First-principles data

At the HSE06 level, the point defect Ni_Cd in cadmium cyanamide [No. 166] (1 out of 8) shows a theoretical largest Eg near the Fermi energy of 3.327 eV, a theoretical E_LUMO − E_HOMO of 3.327 eV, a net μ_spin per cell of 2 Bohr magnetons and a largest local magnetic moment (spin contribution) of 1.708 Bohr magnetons. At the DD-RSH-CAM level, the point defect Ge_Ga in chalcopyrite copper gallium sulfide (1 out of 8) (remark: doubtful) shows a theoretical largest Eg near the Fermi energy of 0.924 eV, a net μ_spin per cell of 0.500 Bohr magnetons and a largest local magnetic moment (spin contribution) of 0.097 Bohr magnetons. Experiment gives undoped CuGaS2 (chalcopyrite, I-42d) a band gap of 2.4 eV (300 K). At the PBEsol level, the point defect In_Pb in PbBiO2F [No. 11] (1 out of 6) shows a theoretical largest Eg near the Fermi energy of 0.845 eV and a theoretical E_LUMO − E_HOMO of 0.305 eV. At the rev-vdW-DF2 level, In2AlN3 [No. 146] shows a theoretical largest Eg near the Fermi energy of 0.652 eV and a theoretical E_LUMO − E_HOMO of 0.652 eV.